r2SCAN predicts that BaF₃ (P2₁/m, no. 11) has a second-order elastic constant C11 of 84.8 GPa, a second-order elastic constant C12 of 17.3 GPa, a second-order elastic constant C13 of 36.8 GPa, a second-order elastic constant C22 of 111 GPa, a second-order elastic constant C23 of 55.8 GPa and a second-order elastic constant C33 of 65.0 GPa.

r2SCAN predicts that Ba₅AgZn₄ (P4/mmm, no. 123) has a second-order elastic constant C11 of 40.8 GPa, a second-order elastic constant C12 of 14.3 GPa, a second-order elastic constant C13 of 14.2 GPa, a second-order elastic constant C33 of 40.2 GPa, a second-order elastic constant C44 of 15.6 GPa and a second-order elastic constant C66 of 16.7 GPa.